{"formula": "Ag2 F8 Sr1", "sg": "I422", "xc": "r2SCAN meta-GGA", "F-site V_zz [×10²¹ V/m²]": 21.0, "F-site field-gradient asymmetry parameter": 0.05}
{"formula": "Co2 Cu1 F6", "sg": "P42/mnm", "xc": "HSE06 hybrid DFT", "computed energy band gap [eV]": 3.11}
{"formula": "Co1 Nb1 S2", "sg": "P21/c", "xc": "r2SCAN meta-GGA", "mean net atomic charge of Co from Bader analysis [e]": 0.26, "mean net atomic charge of Nb from Bader analysis [e]": 1.52, "mean net atomic charge of S from Bader analysis [e]": -0.89}
{"formula": "Y3MgPd4", "sg": "P4/mmm", "xc": "r2SCAN meta-GGA", "interband part of Im ε(ω) at a photon energy of 0.5 eV": 75, "interband part of Im ε(ω) at a photon energy of 0.75 eV": 44, "interband part of Im ε(ω) at a photon energy of 1 eV": 28, "interband part of Im ε(ω) at a photon energy of 1.25 eV": 22, "interband part of Im ε(ω) at a photon energy of 1.5 eV": 13, "interband part of Im ε(ω) at a photon energy of 2 eV": 5.6}